[HSE06 on r²SCAN+rVV10 geometries] substrate-free HfO2 film with a thickness of 4 cation layers, cut parallel to the (001) plane of the polar Pca21 crystal, c-axis polarization, 2 H2O added to each side of the slab, in-plane cell area 26 Å² (remark: not checked against measurements; it may have no barrier to the lower form; sensitive to the arrangement of H; only metastable; the k-mesh can miss a band edge): ionisation energy (polarization's positive face) = 4.93 eV, ionisation energy (polarization's negative face) = 5.73 eV, electron affinity (polarization's positive face) = 0.71 eV, electron affinity (polarization's negative face) = 1.51 eV, theoretical band gap (counting any surface states) = 4.2 eV
[HSE06 on r²SCAN+rVV10 geometries] substrate-free ZrO2 film with a thickness of 8 cation layers, cut parallel to the (100) plane of the polar Pca21 crystal, polar axis along c, in-plane lattice parameters relaxed, areas refer to the as-cut cell, clean surfaces (remark: not checked against measurements; the film left that phase as it relaxed, and what it became depends on the search; the k-mesh can miss a band edge): ionisation energy (mean of both faces) = 9.02 eV, electron affinity (mean of both faces) = 3.52 eV, theoretical band gap (counting any surface states) = 5.5 eV
[one-shot HSE06 on r²SCAN+rVV10 orbitals and geometries] a free-standing (101) film of 3 cation layers cut from tetragonal (P42/nmc) Hf0.5Zr0.5O2, indexed on a 3.6 × 3.6 × 5.2 Å cell, Hf and Zr in alternate planes, with 4 × (O replaced by 2 F) on each face per 45 Å² cell (remark: not checked against measurements; the film left that phase as it relaxed, and what it became depends on the search; the phase may yet survive in DFT; the k-mesh can miss a band edge): ionisation energy (face with the higher vacuum level) = 10.20 eV, ionisation energy (face with the lower vacuum level) = 9.30 eV, electron affinity (face with the higher vacuum level) = 4.34 eV, electron affinity (face with the lower vacuum level) = 3.45 eV, theoretical band gap (counting any surface states) = 5.9 eV
[one-shot HSE06 on r²SCAN+rVV10 orbitals and geometries] isolated slab with 6 metal-atom layers built from bulk P42/nmc ZrO2 in the (101) orientation, indexed on a 3.6 × 3.6 × 5.2 Å cell, bare, doped with 1 La for Zr and 1 interstitial H per 45 Å² cell, dopants in the middle layers (remark: not checked against measurements; the k-mesh can miss a band edge): ionisation energy (face with the higher vacuum level) = 7.93 eV, ionisation energy (face with the lower vacuum level) = 7.59 eV, electron affinity (face with the higher vacuum level) = 2.61 eV, electron affinity (face with the lower vacuum level) = 2.27 eV, theoretical band gap (counting any surface states) = 5.3 eV
[r²SCAN+rVV10] freestanding anatase-phase (I41/amd) TiO2 nanosheet with (100) faces and 6 cation layers, before adsorption (remark: the same calculation in HSE06 missed its lab check; the k-mesh can miss a band edge): ionisation energy (from the bulk band edge, mean of both faces) = 7.44 eV
[r²SCAN+rVV10] free-standing wurtzite (P6_3mc) GaN(10-10) slab with 6 cation layers, 2×1 in-plane cell, uptake of 2 HF per face per 33 Å² (remark: not checked against measurements; sensitive to the arrangement of H; the k-mesh can miss a band edge): ionisation energy (mean of both faces) = 8.04 eV, electron affinity (mean of both faces) = 5.41 eV, theoretical band gap (counting any surface states) = 2.6 eV